Bis(ethylcyclopentadienyl)ruthenium adsorbed on amino-functionalized HfO2(001) (monoclinic phase, μ-NH2 coverage 3.8/nm², μ-OH coverage 3.8/nm²) (A = 1.06 nm² per cell) was studied in HSE06-D3(BJ)//r2SCAN+rVV10 (remark: not checked against measurements; crowded by its periodic images; the slab has a lower form), where its adsorption energy for molecular (undissociated) adsorption, negative if favourable equals -1.20 eV.